Formula & Space group & Theory & Result \\
\hline
rhombohedral Li$_{4}$Mn$_{3}$HfS$_{8}$ & R-3m & r²SCAN & field gradient Vzz (Mn) -0.97 ×10²¹ V/m²; field gradient's asymmetry (Mn) 0.28; quadrupole coupling size (Mn) 7.76 MHz; highest NQR line (Mn) 2.29 MHz; field gradient Vzz (Hf) -8.54 ×10²¹ V/m²; field gradient's asymmetry (Hf) 0.12 \\
tetragonal Sc$_{2}$ZrZn$_{2}$ & P4/mbm & r²SCAN & field gradient Vzz (Sc) -1.44 ×10²¹ V/m²; field gradient's asymmetry (Sc) 0.24; quadrupole coupling size (Sc) 7.68 MHz; highest NQR line (Sc) 1.64 MHz; field gradient Vzz (Zr) 8.17 ×10²¹ V/m²; field gradient's asymmetry (Zr) 0.00 \\
Ba3Ho2Cu2PtO10 & C2/m & r2SCAN+U & field gradient Vzz (Cu) -8.84 ×10²¹ V/m²; field gradient's asymmetry (Cu) 0.21; quadrupole coupling size (Cu) 47.0 MHz; highest NQR line (Cu) 23.7 MHz \\
ε-diiron carbide & P-31m & r²SCAN & field gradient Vzz (Fe) -2.05 ×10²¹ V/m²; field gradient's asymmetry (Fe) 0.11 \\
monoclinic AgGa$_{2}$Te$_{3}$I & Cm & r2SCAN+rVV10 & field gradient Vzz (Ag) -5.21 ×10²¹ V/m²; field gradient's asymmetry (Ag) 0.20; field gradient Vzz (I) 52.7 ×10²¹ V/m²; field gradient's asymmetry (I) 0.63; quadrupole coupling size (I) 876 MHz; highest NQR line (I) 246 MHz \\
monoclinic Sr$_{2}$BiPtO$_{6}$ & C2/m & r²SCAN & field gradient Vzz (Sr) -7.49 ×10²¹ V/m²; field gradient's asymmetry (Sr) 0.52; quadrupole coupling size (Sr) 55.3 MHz; highest NQR line (Sr) 9.01 MHz; field gradient Vzz (Bi) -42.6 ×10²¹ V/m²; field gradient's asymmetry (Bi) 0.02 \\
tetragonal Sc$_{5}$Co$_{2}$Cu & I4/mcm & r²SCAN & field gradient Vzz (Co) -3.33 ×10²¹ V/m²; field gradient's asymmetry (Co) 0.50; quadrupole coupling size (Co) 33.8 MHz; highest NQR line (Co) 7.06 MHz; field gradient Vzz (Cu) 2.00 ×10²¹ V/m²; field gradient's asymmetry (Cu) 0.00 \\
Rb3Co2PaO6 & C2/m & r2SCAN+U & field gradient Vzz (Co) 8.01 ×10²¹ V/m²; field gradient's asymmetry (Co) 0.05; quadrupole coupling size (Co) 81.4 MHz; highest NQR line (Co) 17.4 MHz \\
tetragonal MgRh$_{2}$As & P4/mmm & r²SCAN & field gradient Vzz (As) -3.27 ×10²¹ V/m²; field gradient's asymmetry (As) 0.00; quadrupole coupling size (As) 24.6 MHz; highest NQR line (As) 12.3 MHz \\
orthorhombic CuAu$_{5}$Zn$_{6}$ & Immm & r²SCAN & field gradient Vzz (Cu) 0.83 ×10²¹ V/m²; field gradient's asymmetry (Cu) 0.30; quadrupole coupling size (Cu) 4.43 MHz; highest NQR line (Cu) 2.25 MHz \\
rhombohedral La$_{5}$Zr$_{3}$N$_{8}$ & R-3m & r²SCAN & field gradient Vzz (Zr) 5.08 ×10²¹ V/m²; field gradient's asymmetry (Zr) 0.42; quadrupole coupling size (Zr) 21.6 MHz; highest NQR line (Zr) 6.28 MHz \\
Bi2IrO6 & P42/mnm & r²SCAN & field gradient Vzz (Bi) 13.2 ×10²¹ V/m²; field gradient's asymmetry (Bi) 0.99; quadrupole coupling size (Bi) 135 MHz; highest NQR line (Bi) 20.5 MHz \\
triclinic Ba$_{2}$(HF$_{2}$)(PF$_{6}$)F$_{2}$ & P-1 & r²SCAN & field gradient Vzz (Ba) -9.36 ×10²¹ V/m²; field gradient's asymmetry (Ba) 0.38; quadrupole coupling size (Ba) 53.4 MHz; highest NQR line (Ba) 27.3 MHz; field gradient Vzz (P) 0.53 ×10²¹ V/m²; field gradient's asymmetry (P) 0.42 \\
monoclinic RbRhF$_{4}$ & C2/c & r²SCAN & field gradient Vzz (Rb) 1.41 ×10²¹ V/m²; field gradient's asymmetry (Rb) 0.63; quadrupole coupling size (Rb) 4.55 MHz; highest NQR line (Rb) 2.42 MHz; field gradient Vzz (Rh) -10.7 ×10²¹ V/m²; field gradient's asymmetry (Rh) 0.07 \\
tetragonal Ti$_{2}$NbSi & P4/mmm & r²SCAN & field gradient Vzz (Ti) -3.71 ×10²¹ V/m²; field gradient's asymmetry (Ti) 0.01; quadrupole coupling size (Ti) 22.1 MHz; highest NQR line (Ti) 4.74 MHz; field gradient Vzz (Nb) -4.04 ×10²¹ V/m²; field gradient's asymmetry (Nb) 0.00 \\
orthorhombic LaNi$_{4}$Pt & Cmmm & r²SCAN & field gradient Vzz (La) 6.91 ×10²¹ V/m²; field gradient's asymmetry (La) 0.65; quadrupole coupling size (La) 34.4 MHz; highest NQR line (La) 7.05 MHz \\
hexagonal HfRhSn & P-62m & r²SCAN & field gradient Vzz (Hf) -8.10 ×10²¹ V/m²; field gradient's asymmetry (Hf) 0.96; quadrupole coupling size (Hf) 660 MHz; highest NQR line (Hf) 127 MHz; field gradient Vzz (Sn) -5.20 ×10²¹ V/m²; field gradient's asymmetry (Sn) 0.95 \\
LuRhO3 & Pnma & r²SCAN & field gradient Vzz (Lu) -21.8 ×10²¹ V/m²; field gradient's asymmetry (Lu) 0.59; quadrupole coupling size (Lu) 1841 MHz; highest NQR line (Lu) 380 MHz; field gradient Vzz (Rh) 2.79 ×10²¹ V/m²; field gradient's asymmetry (Rh) 0.73 \\
AgMnO2 & C2/m & r2SCAN+U & field gradient Vzz (Ag) -18.0 ×10²¹ V/m²; field gradient's asymmetry (Ag) 0.01; field gradient Vzz (Mn) 2.68 ×10²¹ V/m²; field gradient's asymmetry (Mn) 0.26; quadrupole coupling size (Mn) 21.4 MHz; highest NQR line (Mn) 6.34 MHz \\
tetragonal Hf$_{2}$FeNiBi$_{2}$ & I-42d & r²SCAN & field gradient Vzz (Hf) -7.46 ×10²¹ V/m²; field gradient's asymmetry (Hf) 0.92; quadrupole coupling size (Hf) 608 MHz; highest NQR line (Hf) 118 MHz; field gradient Vzz (Fe) 0.29 ×10²¹ V/m²; field gradient's asymmetry (Fe) 0.00 \\
Ba5Sn2Bi & I4/mcm & r²SCAN & field gradient Vzz (Sn) 21.9 ×10²¹ V/m²; field gradient's asymmetry (Sn) 0.18; field gradient Vzz (Bi) 11.2 ×10²¹ V/m²; field gradient's asymmetry (Bi) 0.00; quadrupole coupling size (Bi) 114 MHz; highest NQR line (Bi) 19.0 MHz \\
monoclinic CaY$_{2}$Ni$_{4}$In$_{2}$ & C2/m & r²SCAN & field gradient Vzz (Ca) -2.78 ×10²¹ V/m²; field gradient's asymmetry (Ca) 0.17; quadrupole coupling size (Ca) 2.74 MHz; highest NQR line (Ca) 0.585 MHz; field gradient Vzz (Y) -4.73 ×10²¹ V/m²; field gradient's asymmetry (Y) 0.92 \\
orthorhombic BiCr$_{2}$SbO$_{8}$ & Cmmm & r2SCAN+U & field gradient Vzz (Bi) 29.9 ×10²¹ V/m²; field gradient's asymmetry (Bi) 0.89; quadrupole coupling size (Bi) 305 MHz; highest NQR line (Bi) 47.4 MHz; field gradient Vzz (Cr) 1.86 ×10²¹ V/m²; field gradient's asymmetry (Cr) 0.06 \\
Na4Tl3InO8 & R-3m & r²SCAN & field gradient Vzz (Tl) 8.78 ×10²¹ V/m²; field gradient's asymmetry (Tl) 0.33; field gradient Vzz (In) 3.19 ×10²¹ V/m²; field gradient's asymmetry (In) 0.00; quadrupole coupling size (In) 59.5 MHz; highest NQR line (In) 9.92 MHz \\